We ran HISS on a substitutional Sn dopant neighboring a H interstitial defect (Sn_Si–H_i) in diamond cubic silicon (μ_tot(q = +1) = 0 μB, μ_tot(q = 0) = 1 μB, q = +1 in a metastable atomic configuration) (remark: one charge is never the lowest (negative U); this method missed its lab check) and found that its transition level ε(0/+1) measured from the VBM is 0.21 eV and its transition level ε(0/+1) measured down from the CBM is 1.21 eV.